Simulation summary

| Compound | Symmetry | Case | Theory | Theoretical bandgap [eV] |
|---|---|---|---|---|
| Au5Al3 | #123 | - | HSE | 0.00 |
| ordered Mg0.5Hg0.5Te0.5Se0.5 | #8 | - | r²SCAN | 0.94 |
| La2PtTe | #166 | - | HSE | 0.00 |
| WFe5 | #189 | - | r²SCAN | 0.00 |
| Li2ScF5 | #71 | at 6 gigapascals | HSE | 8.47 |
| IrAg5 | #65 | - | GGA-PBEsol | 0.00 |
| β-moly disilicide | - | +2.4% biaxial strain parallel to (10-10), zero out-of-plane strain | B1WC | 0.76 |
| AlB4N5 | #119 | - | GW (G0W0 from r2SCAN) | 4.83 |